LiSm2OsO6 (lithium samarium osmium oxide) [P2_1/c], (001) slab, terminated by half a plane of Sm2O2, with 2 O, LiOs, 2 O, Sm2O2 and 2 O beneath, from the bulk band edges; DFT (r2SCAN) (remark: 4f levels left out); electron affinity 1.82 eV
Hg2SnSiP4(101) surface [I-4], terminated by half a plane of P, with Hg, P and Sn beneath, from the bulk band edges; hybrid DFT (HSE06); electron affinity 3.85 eV
AgIn2AsTe2(100) surface [I-4m2], AgIn2AsTe2-terminated, with AgIn2AsTe2 beneath, from the bulk band edges; r²SCAN+rVV10; electron affinity 4.81 eV
FeRh2S4 [Fd-3m], (100) surface, ending in 2 S over 2 Rh, from the bulk band edges; hybrid DFT (HSE06); electron affinity 4.96 eV
C20H12Cd3N14S6(110) surface [P-1], terminated by S (out of CS), with C (out of CS) and CdCN beneath, from the bulk band edges; hybrid DFT (HSE06); electron affinity 3.71 eV
intermetallic Nd3Au3Bi4(211) surface [I-43d], Bi-terminated, with Nd beneath, from the bulk band edges; r²SCAN+rVV10 (remark: 4f levels left out); electron affinity 3.68 eV
Pr3OsO7 (praseodymium osmium oxide) [Cmcm], (001) slab, terminated by 2 O, with PrOs beneath, from the bulk band edges; DFT (r2SCAN) (remark: 4f levels left out); electron affinity 3.78 eV
Sr2Ni(SeO3)3(001) surface [P-1], O-terminated, with Se, O, O and O beneath, from the bulk band edges; r²SCAN+U; electron affinity 3.49 eV
KNaNdNbO5(101) surface [P4/nmm], terminated by half a plane of Na, with half a plane of Na and 2 O beneath, from the bulk band edges; hybrid DFT (HSE06) (remark: 4f levels left out); electron affinity 0.30 eV
baddeleyite-type NbON(11-1) surface [P2_1/c], O-terminated, with N beneath, from the bulk band edges; DFT (r2SCAN); electron affinity 4.70 eV
SrCaSeS(10-17) surface [R3m], terminated by half a plane of Ca, with S beneath, from the bulk band edges; hybrid DFT (HSE06); electron affinity 1.69 eV
ZrP2Se6(0001) surface [R3], terminated by 3 Se, with P beneath, from the bulk band edges; hybrid DFT (HSE06); electron affinity 4.32 eV
BaSrCa2Te4 (barium strontium calcium telluride) [P2/m], (31-1) slab, terminated by BaCaTe2 (out of BaSrCa2Te4), with BaSrCa2Te4 beneath, from the bulk band edges; hybrid DFT (HSE06); electron affinity 2.47 eV
hexagonal BaTiO3(10-12) surface, terminated by 2 O, with half a plane of Ba4O4, Ti and O beneath, from the bulk band edges; DFT (r2SCAN); electron affinity 3.10 eV [expt.: BaTiO3 (phase not stated): electron affinity = 3.82 eV (conduction band minimum relative to vacuum)]
Cu6Zn3Sn3Se4S8(010) surface [Cm], terminated by Cu2S2 (out of Cu6S6), with Zn3Sn3Se4S2 beneath, from the bulk band edges; DFT (r2SCAN); electron affinity 5.15 eV
KOH·4H2O(100) surface [P2_1/c], H-terminated, with OH2 beneath, from the bulk band edges; hybrid DFT (HSE06); electron affinity -0.11 eV
Zn2SeS [P-4m2], (001) surface, ending in half a plane of Zn over S, from the bulk band edges; DFT (r2SCAN); electron affinity 3.55 eV
K3GaTe3 (potassium gallium telluride) [P2_1/c], (100) slab, KTe-terminated, with K beneath, from the bulk band edges; hybrid DFT (HSE06); electron affinity 2.11 eV
ScGa7N8 (scandium gallium nitride) [Cm], (001) slab, Ga2N2-terminated, with ScGaN2 beneath, from the bulk band edges; hybrid DFT (HSE06); electron affinity 3.43 eV
Bi2(SeO3)2(SeO4) [C2/c], (110) surface, ending in half a plane of O over O and Se, from the bulk band edges; DFT (r2SCAN); electron affinity 3.25 eV
Cu4CdZnSn2S8(102) surface [P-42m], S-terminated, with Cu2ZnSnS2 beneath, from the bulk band edges; hybrid DFT (HSE06); electron affinity 4.76 eV
Y11Nb3O24 [P1], (-112) surface, ending in O over 5 O, from the bulk band edges; hybrid DFT (HSE06); electron affinity 2.41 eV
Sr2NdCu2NbO8(116) surface [I4/mcm], terminated by half a plane of O, with 2 O beneath, from the bulk band edges; DFT (r2SCAN) (remark: 4f levels left out); electron affinity 4.86 eV
Cu2SiS3(100) surface [Cmc2_1], CuS-terminated, with SiS beneath, from the bulk band edges; DFT (r2SCAN); electron affinity 3.52 eV